Simulation summary

hybrid DFT (HSE06) predicts that an O vacancy with added 2 H near the interface of SiO2 on Si0.5Ge0.5(001) strained to Si (depth in Si0.5Ge0.5 = 0.3 Å, relative to interface 1) (remark: one site in one model; one charge is only metastable; this method missed its lab check) has a transition level above valence band of Si0.5Ge0.5 (+2/+1) of -0.09 eV, a transition level above valence band of Si0.5Ge0.5 (+2/0) of -1.22 eV and a transition level above valence band of Si0.5Ge0.5 (+1/0) of -2.34 eV.
DFT (r2SCAN) predicts that a Si vacancy with added 2 H near the interface of pseudomorphic Si0.5Ge0.5 on Si(001) (3.4 Å deep in Si, measured from interface 1) (remark: one site in one model; one charge is only metastable; the same calculation in HSE06 missed its lab check) has a transition level above valence band of Si0.5Ge0.5 (-1/-2) of 0.53 eV.